Task: estimate the HISS result for interstitial O in non-crystalline Ga-Zn oxide of metal ratio Ga:Zn = 5:1 (at a site where it rests at charge 0 as a peroxide ion, with O bonded to Ga at 1.89 Å, and O bonded to Ga at 1.93 Å, Ga at 1.96 Å) (remark: a learned potential made the glass; not checked against measurements, and a related check on crystals missed; a single hole may be bound too weakly; one site in one model).
Answer: defect correlation energy U_eff -1.20 eV

Q: What does hybrid DFT (HSE06) give for O interstitial in low-density amorphous InGaZnO4 (5.53 g/cm³) (peroxide configuration when the defect charge is 0, one O coordinated to In at 2.29 and 2.29 Å, the other to In at 2.12, 2.22 and 2.31 Å) (remark: a learned potential made the glass; not checked against measurements, and a related check on crystals missed; a single hole may be bound too weakly; one site in one model)?
A: The defect correlation energy U_eff is -0.40 eV.

Q: What does TASK give for extra O atom at an interstitial site near the SiO2/Si3N4 interface (d = 0.5 Å from interface 1 into a-Si3N4, bonding: 2 Si (q = +1), 2 Si (q = -2)) (remark: one site in one model; the defect moves or rebonds away from this site; its depth differs with its charge; the same calculation in HSE06 missed its lab check)?
A: The U_eff (q = 0) is 0.61 eV and the U_eff (q = -1) is 1.17 eV.

Q: What does DFT (r2SCAN) give for interstitial oxygen near the interface between amorphous SiO2 and the underlying amorphous InGaZnO4 (in a-InGaZnO4, 6.2 Å from interface 2, bonded to 1 In, 1 O and 1 Zn for q = +2, to 2 Ga, 1 In and 1 Zn for q = -2) (remark: one site in one model; the defect moves or rebonds away from this site; the same calculation in HSE06 missed its lab check)?
A: The U_eff (q = 0) is 1.01 eV.

Q: What does DFT (r2SCAN) give for V_O defect in the interface region of Al2O3 on GaN(0001) (2.7 Å into amorphous Al2O3 from interface 1 (Ga face, (0001), of GaN), site bonded to 3 Al) (remark: one site in one model; includes a wider rearrangement of the stack; a nearby site is lower; a lower state of another sort isn't counted; the carrier is trapped on other atoms nearby; not converged with the cell's size; a lower structure may be missing; the same calculation in HSE06 missed its lab check)?
A: The U_eff (q = +1) is -0.87 eV.

Q: What does HISS give for a peroxide defect formed by hole self-trapping (charge state +2) in amorphous In-Ga-Zn-O (In:Ga:Zn = 5:1:6) (in a few-Å radius around a VBM O site, initial first shell: 3 Zn at 1.96, 1.98, 2.00 Å and 1 In at 2.15 Å) (remark: a learned potential made the glass; not checked against measurements, and a related check on crystals missed; a single hole may be bound too weakly; one site in one model; includes a lasting rearrangement of the glass; a lower form of another sort isn't counted)?
A: The defect correlation energy U_eff is -1.38 eV.

Q: What does HISS give for N on O's site in amorphous In-Ga oxide (In:Ga = 1:5) (at an O site originally bonded to Ga at 1.87 Å, Ga at 1.94 Å, In at 2.16 Å) (remark: a learned potential made the glass; not checked against measurements, and a related check on crystals missed; a single hole may be bound too weakly; one site in one model; includes a lasting rearrangement of the glass)?
A: The defect correlation energy U_eff is -0.42 eV.

Task: estimate the DFT (r2SCAN) result for a Si dangling bond (backed by two C and one N) near the interface of nitrided SiO2 on 4H-SiC(11-20) (0.7 Å into the 4H-SiC from interface 2) (remark: one site in one model; the same calculation in HSE06 failed its lab check).
Answer: U_eff (q = 0) 1.44 eV